Calculated properties

CrV2TaN4 [R3m, no. 160] was studied in r2SCAN, where its density of states within about 0.2 eV of the Fermi level equals 0.587 states/eV per atom, its spin polarisation near the Fermi level equals 51.37 % and its largest spin moment on one atom equals 2.805 μB.